{"formula": "monoclinic Mg2Pd3Sn", "sg": "No. 12", "xc": "rev-vdW-DF2", "electronic DOS in a window of about ±0.4 eV centered on the Fermi energy [states/eV per atom]": 0.357}
{"formula": "monoclinic Ge2O6Zr", "sg": "No. 8", "xc": "rigid-ion Morse (force field)", "remark": "doubtful; without LO-TO splitting", "highest Γ-point phonon frequency [cm-1]": 922}
{"formula": "Cd2MgZn3Se6", "sg": "P1", "xc": "r2SCAN meta-GGA", "static dielectric constant κ": 9.2}
{"formula": "SrCaY4Ag4Au2", "sg": "Imm2", "xc": "HISS", "electronic DOS in a window of about ±0.4 eV centered on the Fermi energy [states/eV per atom]": 0.546, "enthalpy of mixing ΔH_mix from the I4mm end members CaY2Ag2Au and SrY2Ag2Au [meV/atom]": 3.511}